[HSE06] N dangling bond (backed by two Si and one Ga) near the interface of Si3N4 on the polar faces of GaN, 1.4 Å into the amorphous Si3N4 from interface 1, the Ga face, (0001), of GaN against Si3N4 (remark: one site in one model): net spin moment, q = 0 = 1 μB, shortest bond length of the N atom, to Si, charge state 0 = 1.778 angstrom, IAO atomic charge of N for the defect in charge state 0 = -0.68 e, largest local magnetic moment by Hirshfeld analysis, on N, charge state 0 = 0.66 μB
[LC-ωPBE-D3(BJ)/SMD//B3LYP-D4] aq. reaction producing CH3COOH + SiH2(OH)(OSiH2F) from CH3C(O)OOH + SiH2(OH)(SiH2F), undissociated molecules at 1 mol/L in pure water, no explicit solvent (remark: checked against only a few measurements): reaction Gibbs energy ΔrG at 25 °C = -562.4 kJ mol⁻¹
[RPBE on rescaled r²SCAN geometries] TaAs (space group I41md), free-standing 0.8 nm diameter [100] nanowire, 10 atoms per repeat, as Ta5As5 (remark: not checked against measurements): energy ΔE above the bulk crystalline phase (T = 0 K) = 0.701 eV per atom, excess energy per unit nominal surface area at 0 K = 1.27 J/m^2
[PBEsol on rescaled r²SCAN geometries] excess fluorine atom in a-TaN, in one cell, at the most stable site, with nearby atoms Ta 2.16, Ta 2.25, Ta 2.39, N 2.44, N 2.47 Å away, without zero-point energy (remark: not checked against measurements; a learned potential made the glass): dissolution energy per atom from gaseous F2 at the most stable site = -3.49 eV